First-principles data

Calculations on the bond scission HCOOH(a) → HCOO(a) + H(a) on Ru(10-15) with an ethylbenzene adlayer of 1.8 molecules/nm² (1.69 nm² cell, PhEt: ethylbenzene) with RPBE//rev-vdW-DF2 yield an activation energy of the reverse reaction from the separately adsorbed products of 2.32 eV.